DFT results

HSE06 with spin-orbit coupling predicts that Ba5Sb2Te4F8 (Fmm2) has a HSE06 spin splitting at the conduction band minimum of 160 meV.